RPBE//rev-vdW-DF2 run on reaction iPr-amd* → CH3CH(CH3)NCCH3* + CH3CH(CH3)N* on Al-terminated Ni2Al3(10-11), iPr-amd: N,N'-diisopropylacetamidinate finished: activation energy from the adsorbed reactant = 0.93 eV
RPBE//rev-vdW-DF2 run on Al(CH3)3* dissociation to Al(CH3)2* and CH3* on Al-precovered, Al-terminated Al3Ta(110) (17.2 added atoms/nm²), 1.4 nm² cell (remark: the surface itself rearranges) finished: activation energy from the adsorbed reactant = 0.25 eV, reverse reaction barrier with respect to separately adsorbed products = 0.30 eV, saddle-point energy with respect to the gaseous reactant = 0.28 eV
r2SCAN+rVV10//rev-vdW-DF2 run on AlH(CH3)2* → AlH(CH3)* + CH3* on Al-terminated NiAl(100) (remark: the same calculation in rev-vdW-DF2 missed its lab check; the saddle has no imaginary mode on a rigid slab) finished: activation energy from the adsorbed reactant = 0.02 eV, saddle-point energy with respect to the gaseous reactant = -2.42 eV
r2SCAN+rVV10//rev-vdW-DF2 run on surface reaction SiH3N(CH3)2* → SiH2N(CH3)2* + H* on silicon-terminated Mo3Si(110) precovered with 3.0 CO/nm², 1.35 nm² cell (remark: the same calculation in rev-vdW-DF2 missed its lab check on clean surfaces' barriers) finished: activation energy from the adsorbed reactant = 0.17 eV, saddle-point energy with respect to the gaseous reactant = -2.32 eV, transition-state energy relative to that on the clean surface, both referenced to the gas phase = -0.02 eV
rev-vdW-DF2 run on the reaction Si3H8* → SiH3SiH2* + SiH3* on Si-terminated tetragonal MoSi2(112) precovered with 6.5 Br per nm², 1.24 nm² cell (remark: this method missed its lab check on clean surfaces' barriers; the surface itself rearranges; the layer has a lower arrangement that the search missed; the barrier may be too high, as the path starts above the reactants' lowest state; the layer rearranges into a higher form than its reference, and a lower one may exist) finished: activation energy from the adsorbed reactant = 1.79 eV
rev-vdW-DF2 run on Hacac* → acac* + H* on the Al/Ru-terminated RuAl(110) surface, Hacac: acetylacetone (enol), acac: acetylacetonate (remark: this method missed its lab check) finished: activation energy from the adsorbed reactant = 0.37 eV, saddle-point energy with respect to the gaseous reactant = -1.42 eV
optB88-vdW//rev-vdW-DF2 run on Rh(hfac)(CO)2* → Rh(hfac)(CO)* + CO* on Rh(111) + 15.9 Zn/nm², 1.57 nm² cell, hfac: hexafluoroacetylacetonate (remark: the same calculation in rev-vdW-DF2 missed its lab check on clean surfaces' barriers; the barrier may be too high, as the path starts above the reactants' lowest state) finished: activation energy from the adsorbed reactant = 0.89 eV, saddle-point energy with respect to the gaseous reactant = -0.31 eV, transition-state energy relative to that on the clean surface, both referenced to the gas phase = 2.73 eV
optB88-vdW//rev-vdW-DF2 run on the reaction CH3OH* → CH3O* + H* on Ir(111) precovered with 1.9 (Cp) per nm², 1.61 nm² cell (remark: the same calculation in rev-vdW-DF2 missed its lab check on clean surfaces' barriers; the layer has a lower arrangement that the search missed) finished: activation energy from the adsorbed reactant = 0.67 eV, reverse reaction barrier with respect to separately adsorbed products = 0.70 eV
r2SCAN+rVV10//rev-vdW-DF2 run on elementary step Ta(CH3)Cl2* → Ta(CH3)Cl* + Cl* on the N-terminated (10-11) surface of ε-phase TaN (remark: the same calculation in rev-vdW-DF2 missed its lab check) finished: activation energy from the adsorbed reactant = 0.26 eV
rev-vdW-DF2 run on Mo(CO)2* → Mo(CO)* + CO* on Si-terminated Mo5Si3(110) (remark: this method missed its lab check; only an estimate, as no saddle converged) finished: activation energy from the adsorbed reactant = 0.67 eV
optB88-vdW//rev-vdW-DF2 run on the reaction NO* → N* + O* on Si-terminated HfSi(210) (axes b < c < a) (remark: the same calculation in rev-vdW-DF2 missed its lab check) finished: activation energy from the adsorbed reactant = 0.43 eV
rev-vdW-DF2 run on the reaction Al(CH3)3Cl* → Al(CH3)3* + Cl* on Ni(111) (remark: this method missed its lab check; a bond is so stretched that an adsorbate may be little more than its pieces; further bonds break past the saddle) finished: activation energy from the adsorbed reactant = 0.15 eV
rev-vdW-DF2 run on BI3* → BI2* + I* on Mo(321) (remark: this method missed its lab check; an adsorbate has partly split; the saddle is mainly another motion than the bond's breaking; a reactant or product has no intact minimum; further bonds break past the saddle) finished: activation energy from the adsorbed reactant = 0.19 eV
rev-vdW-DF2 run on dissociation step *CH3CH(CH)NCHCNC(CH3)CH3 → *CH3C(CH3)NCCHN + *CH3CHCH on the (110) facet of CoSi2 terminated by both Co and Si (remark: this method missed its lab check) finished: activation energy from the adsorbed reactant = 0.73 eV
rev-vdW-DF2 run on *SiCl2N(CH3)2 → *SiClN(CH3)2 + *Cl on the Si/Ti-terminated Ti5Si3(0001) facet (remark: this method missed its lab check; the program warned about an electronic state; the barrier may be too low, as DFT didn't follow the whole path) finished: activation energy from the adsorbed reactant = 0.88 eV
RPBE//rev-vdW-DF2 run on reaction Hf(NH2)CpCl2* → Hf(NH2)Cl2* + (Cp)* on Hf/N-terminated HfN(100) (remark: close to its periodic image, so may depend on the cell's size) finished: activation energy from the adsorbed reactant = 1.07 eV